Calculated properties

According to rev-vdW-DF2, the reaction AlH3(N(CH3)3)* → AlH2(N(CH3)3)* + H* on Al-terminated θ-CuAl2(001) precovered with 2.2 hfac per nm² (1.83 nm² cell, hfac: hexafluoroacetylacetonate) (remark: this method missed its lab check on clean surfaces' barriers; the layer has a lower arrangement that the search missed; counts from the reactant's rearranged layer; the top may be too high, as its layer is in a higher form than the reactant's; the search may have missed a lower arrangement of the layer; the clean surface's cell may differ in width) has a transition-state destabilisation relative to the clean surface, both energies referenced to the gas (positive = less stable) of -0.39 eV.
At the rev-vdW-DF2 level, a bilayer of α-In2Se3-type In2Te3 (fourfold side down) in AbBcA AbBcA stacking (sites lettered from the bottom, anions in capitals) (remark: not checked against measurements; rough, as the gap is nearly or fully closed; a layer's own planes slip at some shifts, so it may keep its form only by symmetry; sensitive to the choice of valence shells) shows a ΔE relative to AbBcA BcCaB stacking of 138.11 meV per unit cell and an interlayer gap Δz between the interfacial atomic planes of 4.108 Å.
According to vdW-DF2, tetrakis(dimethylamino)titanium on the bare (100) face of Cu (coverage 0.99 × 10¹⁴ cm⁻², molecular state) has a shortest bond length between an N atom of the adsorbate and an Cu atom of the surface of 2.29 Å.
According to r2SCAN, interstitial B in wurtzite beryllia (in the q = +3 charge state) has an on-site force constant of B along the softest direction of 23.5 eV/Å², an intermediate principal on-site spring constant k_mid of boron of 30.4 eV/Å² and a B self-force constant along the stiffest principal axis of 34.2 eV/Å².
According to HSE06//r2SCAN+rVV10, the removal of one surface atom as PO(g) on O/InP(110) with 16.3 O atoms nm⁻² adsorbed on the originally clean surface (1.47 nm² supercell) (remark: not checked against measurements; a rebuilt layer, which a real surface needn't reach; an upper bound) has an energy of removal at the most favourable site found, using surface ligands where any are needed of 5.88 eV.
At the HSE06 ΔSCF on r2SCAN geometries level, a pair made of an O vacancy defect and a Hf-on-Al substitution in α-aluminium oxide (charge +1, atom: Al with 5 O at 1.84 to 1.99 Å, 1.9 Å from the defect) (remark: such values missed their lab check, which had only other elements) shows a binding-energy shift of the Al 2p photoemission peak from its position in the defect-free material of -0.22 eV.
At the r2SCAN+rVV10 level, polar orthorhombic (Pca21) Hf0.5Zr0.5O2 with N on 3.12% of the anion sites and compensating vacancies on 1.56% of the O sites ((111) film with ε_xx = ε_yy = +2% in the film plane, one Hf16Zr16O61N2 SQS supercell, homogeneous reversal via space group Pbcm, O atoms traversing the cation planes) (remark: this method missed its lab check; real films switch at far lower fields) shows a forward-switching intrinsic E_c, from the steepest gradient of the energy–polarization path of 17.7 MV/cm and an intrinsic E_c from the steepest slope of the path (backward) of 16.9 MV/cm.
At the RPBE on r2SCAN geometries level, Ta substituting for Mo in amorphous Mo2C (mean of the per-site values) (remark: not checked against measurements; a learned potential made the glass; sites were chosen for an easy hop of the host's atom) shows an energy gained on bringing a Mo vacancy from far away to a neighbouring site of 0.07 eV, an activation barrier for a jump into an adjacent vacant Mo site of 0.86 eV and an excess activation energy of vacancy-mediated hopping over Mo's own (hop barrier difference less vacancy binding) of -0.19 eV.
At the harmonic transition-state theory on optB88-vdW//rev-vdW-DF2 level, the reaction N2H4* → NH2NH* + H* on Ir(111) precovered with 3.1 acac per nm² (1.61 nm² cell, acac: acetylacetonate) (remark: the same calculation in rev-vdW-DF2 missed its lab check on clean surfaces' barriers; the layer has a lower arrangement that the search missed; the barrier may be too high, as the path starts above the reactants' lowest state; the search may have missed a lower arrangement of the layer; any barrier to entering the layer is left out) shows a log10 γ (reaction probability per gas-phase collision with the surface, no blocking by the layer, 300 °C) of -0.5.
At the DD-RSH-CAM level, a Fe-on-Al substitution in Ga3AlP4 (P-43m) (ordered phase of the alloy) shows a nearest-neighbor Fe-P distance (charge state 0) of 2.38 Å, a displacement of Fe from the lattice site in charge state 0 of 0.00 Å, a nearest-neighbor Fe-P distance (charge state -1) of 2.41 Å and a displacement of Fe from the lattice site in charge state -1 of 0.00 Å.
According to rev-vdW-DF2, an ordered monolayer of the carboxylic acid C8H8O2 (R-COOH → RCOO* + ½ H2, R = benzyl) on bare (100) surface of TiN (3.74 × 10¹⁴ molecules/cm², 1 per cell) (remark: this kind of calculation missed its lab check; such tilts were far too large) has a tail tilt angle θ from the surface normal of 53 deg.
At the r2SCAN level, Sn at the Cu(111)/W(110) coincidence interface (replacing one Cu atom 3.1 Å from the interface, one solute per 1.11 nm², 10:8 commensurate surface cells, twist angle 5.3°, in-plane strains of -0.3% and -2.3% in W) (remark: not checked against measurements; an idealized interface, with no sites tried inside the W) shows an E_seg relative to a substitutional site in bulk Cu (negative if bound) of -0.21 eV.
At the r2SCAN-D4/SMD//B3LYP-D4 level, the aqueous oxidation of the Si-Si bond of Si(OH)3-SiH2BH3⁻ (a cluster model of boron-doped silicon) by H2O2 (3 further explicit waters, etchant at 1 mol/L, an alternative to the lowest path found, multistep oxidation) (remark: this method missed its lab check) shows a free energy of activation ΔG_act (25 °C, max. rise from reactants or any prior minimum) of 76.2 kJ mol⁻¹.
According to r2SCAN with HSE06 band edges + a polaron self-interaction correction, Cu on In's site in InAlP2 (P-4m2) (remark: this method missed its lab check on levels) has a ZPL energy for electron capture by the -1 charge state of 1.04 eV, a relaxation energy for electron capture in charge state -1 of 0.14 eV, a mean energy of the phonons coupled to electron capture by a center of charge -1 of 35 meV, a lower limit of the Huang-Rhys parameter for electron capture at q = -1 of 4.1, a classical electron capture barrier for charge state -1 of 1.37 eV and an emission FWHM at room temperature for electron capture in charge state -1 of 0.22 eV.
According to r2SCAN on HSE06 geometries, F on O's site next to In on Hf's site in monoclinic HfO2 (P21/c) (charge -1, spin 1/2, on the O site with 3 Hf at a mean 2.08 Å, about C1 symmetry, nucleus: O with 3 Hf at 2.11 to 2.20 Å and 1 In at 2.29 Å, 2.29 Å from the atom with the most spin) (remark: this charge is never the stable one; in a test radical the isotropic part was over 25% off the all-electron value) has an isotropic part of the ¹⁷O hyperfine tensor of -40.3 MHz and an anisotropic ¹⁷O hyperfine coupling constant b (A∥ = a + 2b) of -2.64 MHz.
According to RPBE on r2SCAN geometries, a Re-on-Ti substitution in TiC (titanium monocarbide) (Fm-3m) (remark: not checked against measurements) has a solution energy of Re relative to bulk Re and bulk Ti of 1.78 eV.
At the PBE0-D3(BJ) on r2SCAN+rVV10 geometries level, the reaction Zn-O + NH3 → Zn-NH2 + H-O of one molecule with one Zn-O bond in a-ZnSnO3 (lowest of all such bonds tested) (remark: barely checked against measurements; a learned potential made the glass; probably about 0.2 eV too low, to judge by coupled cluster on molecules; the search is unsure in glasses with a metal; the energy may include a settling of the glass; a higher saddle may lie on the way) shows a transition-state energy relative to the gas-phase molecule and pristine glass of 0.59 eV.
According to r2SCAN+rVV10, the etch step *OH + *OH → *O + H2O(g) (H2O forming from OH and a neighbouring OH; once the site has reacted with 2 HF) on pristine monoclinic ZrO2(-111) (1.33 nm² supercell) (remark: not checked against measurements; a better way to the gas may need less; the initial surface may have a lower form) has an overall activation energy with desorption included, taken as the largest climb from any state to a later one of 2.86 eV.
At the HSE06 level, Ga on Sn's site in rutile SnO2 (P42/mnm) (charge +1) shows an on-site force constant of Ga along the softest direction of 10.0 eV/Å², an intermediate principal on-site spring constant k_mid of gallium of 21.4 eV/Å² and a Ga self-force constant along the stiffest principal axis of 22.9 eV/Å².
According to DD-r2SCAN, a pair made of interstitial F and antisite Si on the C sublattice in 4H-carborundum (C(k) site, total magnetization 0 μ_B (q = +3) and 1 μ_B (q = +2)) (remark: one charge is never the lowest (negative U); from an extrapolated curve; such values missed their lab check) has a structural relaxation energy of the q = +2 state from the atomic positions of the q = +3 state of 1.49 eV and a S (q = +2, from the q = +3 geometry) of 37.
According to r2SCAN, the interstitial-substitutional O-S pair (S on the Ru site) in Ru (ruthenium metal) (P63/mmc) (96-site cell, 2.07 Å separation, no common host neighbours, O with 3 Ru neighbours) has a change in relaxation volume upon pair formation of -1.8 Å³, a maximum host-atom displacement of 0.18 Å, an O Bader charge of -0.90 e, a nearest O–Ru separation of 1.90 Å, a S Bader charge of -0.31 e and a nearest S–Ru separation of 2.18 Å.
According to PBEsol ΔSCF on r2SCAN+rVV10 geometries, a C atom (in a molecule with no bond to the surface; bonded to 3 H and C; one of 4 alike) of intact adsorbed Pd(acac)2 on silanol-terminated SiO2 (α-cristobalite, (101) face) with 4.9 single ≡Si–OH sites per nm² (surface coverage 0.61 nm⁻²) (remark: its lab check passed, but had no case like this) has a C 1s binding energy (referenced to the vacuum level of the adsorbate-free surface, calibrated to one measured line) of 290.68 eV.
At the rev-vdW-DF2 level, MoCl4 on Si-terminated Mo3Si(110) with 14.8 H atoms per nm² preadsorbed (supercell area of 1.35 nm²) (remark: an adsorbed state may be short-lived) shows a closest Mo(ads)–Si(surf) contact of 2.28 Å, a shortest adsorbate-surface Mo-Mo bond length of 3.05 Å, a closest Cl(ads)–Mo(surf) contact of 2.53 Å and a d_max(Mo-Cl) within the adsorbate of 2.44 Å.
At the HISS level, interstitial H near the Si(001)/HfO2 interface (0.8 Å into the amorphous HfO2 from interface 2, the lower (001) face of Si against HfO2, bonded to 1 O at charge +1, bonded to 2 Hf at charge -1, Fermi level at the VBM of Si, against H2 molecules) (remark: one site in one model; its depth differs with its charge; not checked against measurements) shows a formation energy (q = -1) of 1.19 eV.
According to harmonic transition-state theory on optB88-vdW//rev-vdW-DF2, the reaction Mo(OH)Cl4* → MoCl4* + OH* on Si-terminated Mo5Si3(110) (remark: the same calculation in rev-vdW-DF2 missed its lab check on barriers; a bond is so stretched that an adsorbate may be little more than its pieces) has a log10(k_rev/s⁻¹) at 300 °C, per site at unit coverages of 6.3.
According to r2SCAN with half a core hole, an O atom (neighbours In at 2.04 Å (which has 6 O), In at 2.05 Å (5 O), In at 2.11 Å (5 O)) in amorphous ternary oxide containing indium and zinc in a mole ratio of 2 to 1 (melt-quench model no. 8, without defects, 1 eV smearing, energy calibration from the experimental ZnO peak position) (remark: such values missed their lab check; a learned potential made the glass) has an O K-edge onset energy (σ = 0.25 Mb) of 531.42 eV, a centroid energy of the O K-edge absorption spectrum between 528 and 548 eV of 538.47 eV, a photon energy of the 1st of 2 absorption maxima at the oxygen K edge of 533.0 eV and an energy of the 2nd of 2 peaks in the O K-edge XANES of 536.5 eV.
At the r2SCAN level, an In atom (bonded to 5 O; to 4 O without the defect; 3.38 Å from the defect) at an O vacancy holding two H (charge 0; as two H on metals; the missing O was bonded to 3 In and 1 Zn; nearest metals In at 2.0 Å, In at 2.1 Å, Zn at 2.5 Å, In at 2.6 Å and Zn at 3.2 Å) in amorphous In-Ga-Zn oxide (In:Ga:Zn = 2:1:3) (remark: such values missed their lab check, which had only other elements; a learned potential made the glass) shows an indium-115 quadrupolar coupling C_Q of -201 MHz and a quadrupolar asymmetry parameter η_Q of 0.83.
According to rev-vdW-DF2, an ordered monolayer of the thiol C12H26S (R-SH → RS* + ½ H2, R = dodecyl) on bare (111)-oriented aluminum surface (remark: this kind of calculation missed its lab check) has a grafting density σ with minimum energy per molecule (σ = 3.63, 4.15 or 4.84) of 3.63 molecules/nm².
At the PBE0-D3(BJ) on r2SCAN+rVV10 geometries level, the reaction Mg-O + H2 → Mg-H + H-O of one molecule with one Mg-O bond in a-MgSiO3 (reaction at one typical 1.99 Å bond, where the attacked Mg has 5 O ligands and the departing O binds 1 Si and 2 Mg at 121° and 145° to that bond) (remark: a learned potential made the glass; the attacked bond doesn't fully break; a higher saddle may lie on the way) shows a theoretical Γ-point band gap of the cell at the transition state of 5.28 eV.
According to HSE06 on r2SCAN geometries, a Ga atom (bonded to 4 O at 1.81 to 1.89 Å) in amorphous In-Ga oxide (In:Ga = 1:2) (defect-free, quenched sample 4) (remark: such values missed their lab check; a learned potential made the glass) has a ⁷¹Ga NMR quadrupolar coupling parameter C_Q of -12.7 MHz.
At the PBEsol on HSE06 geometries level, Na on Al's site in wurtzite AlN (P63mc) (charge -1, spin 1/2, about Cs symmetry, nucleus: Al with 4 N at 1.88 to 1.90 Å, 4.57 Å from the atom with the most spin, mean of 2 alike) (remark: the isotropic part lacks core polarization) shows a ²⁷Al isotropic hyperfine coupling constant of -1.32 MHz and a ²⁷Al dipolar hyperfine coupling b (A_∥ = a_iso + 2b) of 1.49 MHz.
According to harmonic transition-state theory on RPBE//rev-vdW-DF2, the Mo–(CH3)3CN bond scission step Mo((CH3)3CN)2(N(CH3)2)2* → Mo((CH3)3CN)(N(CH3)2)2* + (CH3)3CN* on an Mo(110) surface carrying 14.3 Al atoms nm⁻² (supercell area of 1.75 nm²) (remark: the saddle has no imaginary mode on a rigid slab; may be too fast, as any rise to the separated fragments isn't counted; the reactant is unbound in this method, so this means little) has a log10(k_1/s⁻¹), forward step, T = 200 °C of 4.7, a log10(k_1/s⁻¹), forward step, T = 300 °C of 6.0 and a log10(k_1/s⁻¹), forward step, T = 400 °C of 6.9.